DFT results

Within DFT (r2SCAN), an O atom (bonded to 1 In, 1 Ga and 1 Zn; 3.65 Å from the defect) at interstitial H (charge -1; as H on metal; nearest metals Zn at 1.8 Å, In at 1.9 Å, Ga at 2.6 Å, Zn at 2.7 Å and Ga at 3.4 Å) in amorphous InGaZnO4 of low density (5.53 g/cm³) (remark: not checked against measurements; a learned potential made the glass; usually not the lowest form at this charge; without the cell's charged background, about 0.2 eV higher per unit of positive charge; with the core hole its sign may differ) is found to have an initial-state contribution to the O 1s binding energy shift from the average over O atoms in the defect-free film of -0.37 eV and an initial-state O 1s core-level shift (CLS) from the same atom's binding energy in the pristine structure of -0.04 eV.